Simulation summary

CuNiSc (space group Cmcm, #63), (100) surface plane, 7.9 Å thick film / HSEsol / density of states within about 0.2 eV of the Fermi level 0.429 states/eV per atom
Sn4Ir (space group P4/nbm, #125), (100) surface plane, 12.7 Å thick film / HSEsol (remark: doubtful) / density of states within about 0.2 eV of the Fermi level 0.423 states/eV per atom
Co2MnTa (space group Fm-3m, #225), (110) surface plane, 8.3 Å thick film / HISS / density of states within about 0.2 eV of the Fermi level 0.192 states/eV per atom / spin polarisation near the Fermi level 83.69 % / largest spin moment on one atom 4.218 μB
HfTi2Al4 (space group I4/mmm) / DFT-PBEsol / density of states within about 0.2 eV of the Fermi level 0.729 states/eV per atom / shear modulus (Hill average) 75.23 GPa / Young's modulus (Hill average) 186.3 GPa / elastic constant C11 199.3 GPa / elastic constant C12 112.5 GPa / elastic constant C13 62.29 GPa
AuLaN (space group P4/nmm, #129), (100) surface plane, 7.3 Å thick film / DFT-PBEsol / density of states within about 0.2 eV of the Fermi level 0.262 states/eV per atom
Zr3IrNi2Zn3 (space group P-62m), (10-10) surface, 18.3 Å film / DFT-PBEsol / density of states within about 0.2 eV of the Fermi level 0.789 states/eV per atom
Mg3Pd, (11-20) film, about 12 Å thick, with Au for the outermost Mg / DFT-HSE06 (remark: doubtful) / density of states within about 0.2 eV of the Fermi level 0.307 states/eV per atom
AuPtCa4 (space group C2/c, #15), (001) surface plane, 5.5 Å thick film / WC / density of states within about 0.2 eV of the Fermi level 0.560 states/eV per atom
Sn2Al3RuSc3 (space group P-62m, #189), (10-10) surface plane, 6.0 Å thick film / DFT-r2SCAN / density of states within about 0.2 eV of the Fermi level 0.684 states/eV per atom
La2Pd6In (space group P-3m1), (10-11) surface, 7.7 Å film / DFT-r2SCAN / density of states within about 0.2 eV of the Fermi level 0.367 states/eV per atom
FeLaSi2 (space group Cmcm, #63), (001) surface plane, 10.0 Å thick film / SCAN+rVV10 / density of states within about 0.2 eV of the Fermi level 0.519 states/eV per atom / spin polarisation near the Fermi level -22.49 % / largest spin moment on one atom 2.094 μB
CuAuRh2Sc4 (space group R-3m, #166), (10-10) surface plane, 5.3 Å thick film / DFT-r2SCAN / density of states within about 0.2 eV of the Fermi level 0.790 states/eV per atom
Au2Ni4Si7, (001) surface slab, ~8 Å thick, outermost Ni replaced by Pd / DFT-PBEsol / density of states within about 0.2 eV of the Fermi level 0.402 states/eV per atom
SrCa2Al (space group P4/mmm), (110) surface, 10.7 Å film / vdW-DF3-opt2 / density of states within about 0.2 eV of the Fermi level 0.974 states/eV per atom
Cu2NiPd3 (space group P4/mmm, #123), (110) surface plane, 4.1 Å thick film / DFT-HSE06 / density of states within about 0.2 eV of the Fermi level 0.287 states/eV per atom / spin polarisation near the Fermi level -31.28 % / largest spin moment on one atom 1.542 μB
Ti3Sn2N5 (space group C2/m), (100) surface, 15.0 Å film / DFT-PBEsol / density of states within about 0.2 eV of the Fermi level 0.230 states/eV per atom
Ru2Cr (space group C2/m, #12), (100) surface plane, 18.5 Å thick film / DFT-HSE06 / density of states within about 0.2 eV of the Fermi level 0.704 states/eV per atom
Al3Cu7Ag2 (space group Imm2, #44), (010) surface plane, 16.6 Å thick film / DFT-r2SCAN / density of states within about 0.2 eV of the Fermi level 0.267 states/eV per atom
NiCo2PdGe2 (space group P3m1, #156) / DFT-PBEsol / density of states within about 0.2 eV of the Fermi level 0.710 states/eV per atom / spin polarisation near the Fermi level -18.33 % / shear modulus (Hill average) 62.92 GPa / Young's modulus (Hill average) 171.2 GPa / elastic constant C11 326.0 GPa / elastic constant C12 206.2 GPa
Mg3In2Ga (space group Cmmm), (010) surface, 6.8 Å film / DFT-HSE06 / density of states within about 0.2 eV of the Fermi level 0.457 states/eV per atom
AlCuMg2 (space group P63/mmc, #194) / DFT-HSE06 / density of states within about 0.2 eV of the Fermi level 0.230 states/eV per atom
CaYAgAl (space group F-43m) / DFT-HSE06 / density of states within about 0.2 eV of the Fermi level 0.430 states/eV per atom / mean Fermi velocity 6.760 10⁵ m/s
Au2Ag2SnBi (space group I4mm), (100) surface, 4.1 Å film / DFT-HSE06 (remark: doubtful) / density of states within about 0.2 eV of the Fermi level 0.345 states/eV per atom
HfNiAs2, (100) surface slab, about 10 Å thick, orientation given in the ordered crystal's axes, with bismuth in place of the outermost arsenic / DFT-r2SCAN / density of states within about 0.2 eV of the Fermi level 0.610 states/eV per atom